Calculated properties

ZnFe2Cl8 (C2/m); r2SCAN+U+rVV10; field gradient Vzz (Zn): 2.20 ×10²¹ V/m²; field gradient's asymmetry (Zn): 0.10; quadrupole coupling size (Zn): 6.48 MHz; highest NQR line (Zn): 1.94 MHz; field gradient Vzz (Fe): -4.93 ×10²¹ V/m²; field gradient's asymmetry (Fe): 0.81
ScTiGe (P4/nmm); r²SCAN; field gradient Vzz (Sc): -2.12 ×10²¹ V/m²; field gradient's asymmetry (Sc): 0.19; quadrupole coupling size (Sc): 11.3 MHz; highest NQR line (Sc): 2.41 MHz; field gradient Vzz (Ti): 0.36 ×10²¹ V/m²; field gradient's asymmetry (Ti): 0.73
MgAuO2 (P-1); r²SCAN; field gradient Vzz (Mg): 2.04 ×10²¹ V/m²; field gradient's asymmetry (Mg): 0.74; quadrupole coupling size (Mg): 9.83 MHz; highest NQR line (Mg): 2.71 MHz
Sc2MgPt9 (P4/mmm); r²SCAN; field gradient Vzz (Sc): -0.06 ×10²¹ V/m²; field gradient's asymmetry (Sc): 0.00; quadrupole coupling size (Sc): 0.321 MHz; highest NQR line (Sc): 0.069 MHz; field gradient Vzz (Mg): 0.05 ×10²¹ V/m²; field gradient's asymmetry (Mg): 0.00